Computed values

With DSH, we obtain for FrCu3S2 [P-3m1] a computed widest gap near the Fermi level of 3.900 eV and a computed gap between filled and empty levels of 3.900 eV.
With HSE, we obtain for P substituting for Sb in Lu3Au3Sb4 [I-43d] (1 in 16) a computed widest gap near the Fermi level of 1.016 eV and a computed gap between filled and empty levels of 1.016 eV.
Calculations on VS2N3Br2 [P-1] with B1WC yield a computed widest gap near the Fermi level of 1.678 eV and a computed gap between filled and empty levels of 1.678 eV.
Calculations on P-site Ge (GeP) in FePO4 [C2] (substitution level 1/4) with DD-RSH-CAM yield a computed widest gap near the Fermi level of 4.346 eV, a computed gap between filled and empty levels of 2.774 eV, a net spin moment of the cell of 1 μB and a largest spin moment on one atom of 4.250 μB.
With HSE, we obtain for a neutral Te vacancy (8-fold site) in SrTe2 [Pnma] (24-atom cell) (remark: doubtful: the cells may differ in a second way, such as a distortion that only some of them made, so their differences needn't come from the stated change) a computed widest gap near the Fermi level of 1.417 eV and a computed gap between filled and empty levels of 1.417 eV.
With HSE, we obtain for K substituting for Sr (5-fold site) in Sr3Sn2O7 [Cmcm] (1 in 12) (remark: doubtful: the run may have ended in a false, metastable or unconverged electronic or spin state) a computed widest gap near the Fermi level of 3.713 eV, a computed gap between filled and empty levels of 0.000 eV and a largest spin moment on one atom of 0.196 μB.
Calculations on Zn-site Al (AlZn) in ZnLu2O4 [C2/m] (substitution level 1/4) with PBE0-1/3 (remark: doubtful) yield a computed widest gap near the Fermi level of 2.408 eV.
Calculations on Hg2Cd2Se3Te [P1] with N12-SX yield a computed widest gap near the Fermi level of 0.369 eV and a computed gap between filled and empty levels of 0.369 eV.